First-principles data

WCl5 adsorbed on a full inhibitor layer of bis(dimethylamino)dimethylsilane (bound by SiMe2(NMe2)2 → SiC4H12N* + C2H6N*; 1.3 per nm²), less one molecule per cell, on clean (110) facet of W (1.48 nm² cell) was studied in rev-vdW-DF2//r²SCAN+rVV10 (remark: not checked against measurements), where its molecular adsorption energy, E(surface + molecule) − E(surface) − E(molecule) equals -5.90 eV.
(1-ethyl-1,4-cyclohexadiene)(ethylbenzene)ruthenium adsorbed on a full inhibitor layer of (dimethylamino)trimethylsilane (bound by SiMe3(NMe2) → SiC5H14N* + ½ H2; 1.9 per nm²), less one molecule per cell, on clean (0001) facet of Ru (1.57 nm² cell) was studied in rev-vdW-DF2//r²SCAN+rVV10 (remark: not checked against measurements), where its molecular adsorption energy, E(surface + molecule) − E(surface) − E(molecule) equals -1.19 eV.
HfCl4 adsorbed on a full inhibitor layer of CF3COOH (bound by CF3COOH + NH2* → C2O2F3* + NH3; 3.4 per nm²), less one molecule per cell, on NH2/NH-terminated amorphous Si3N4 (4.3 NH2/nm², 4.3 NH/nm²) (1.16 nm² cell) was studied in ωB97M-V//r²SCAN+rVV10 (remark: not checked against measurements; one patch of a glass that a learned potential made; the slab has a lower form), where its molecular adsorption energy, E(surface + molecule) − E(surface) − E(molecule) equals -1.17 eV.
Bis(ethylcyclopentadienyl)ruthenium adsorbed on a full inhibitor layer of 1,3-diisopropylimidazol-2-ylidene (bound by IiPr + H* → C9H17N2*; 0.7 per nm²) on methyl-terminated amorphous SiO2 with residual OH (2.8 Si-CH3 and 1.4 OH per nm²), a model of SiOCH (1.45 nm² cell) was studied in optB88-vdW//r²SCAN+rVV10 (remark: not checked against measurements; one patch of a glass that a learned potential made; the slab may have a lower form), where its molecular adsorption energy, E(surface + molecule) − E(surface) − E(molecule) equals -1.07 eV.
MoO2Br2 adsorbed on a full inhibitor layer of acetylacetone (enol) (bound by Hacac → C5H7O2* + ½ H2; 3.3 per nm²), less one molecule per cell, on clean (110) facet of Mo (1.54 nm² cell) was studied in optB88-vdW//r²SCAN+rVV10 (remark: not checked against measurements), where its molecular adsorption energy, E(surface + molecule) − E(surface) − E(molecule) equals -3.95 eV.
Within HSE06-D3(BJ)//r²SCAN+rVV10, MoCl5 adsorbed on a full inhibitor layer of phenol (bound by phenol + OH* → C6H5O* + H2O; 3.6 per nm²) on amorphous Al2O3 with 7.2 OH per nm² (1.11 nm² cell) (remark: not checked against measurements; one patch of a glass that a learned potential made; the slab has a lower form) is found to have a molecular adsorption energy, E(surface + molecule) − E(surface) − E(molecule) of -0.77 eV.
Imidazole adsorbed on amorphous HfO2 surface with an OH density of 6.7 nm⁻² (1.19 nm² cell) was studied in r²SCAN+rVV10 (remark: not checked against measurements; one patch of a glass that a learned potential made), where its molecular adsorption energy, E(surface + molecule) − E(surface) − E(molecule) equals -1.52 eV.
(1-ethyl-1,4-cyclohexadiene)(ethylbenzene)ruthenium adsorbed on a full inhibitor layer of 3-hexyne (bound by hexyne → C6H9* + ½ H2; 2.8 per nm²) on bare TiN(100) surface (1.78 nm² cell) was studied in rev-vdW-DF2//r²SCAN+rVV10 (remark: not checked against measurements), where its molecular adsorption energy, E(surface + molecule) − E(surface) − E(molecule) equals -0.73 eV.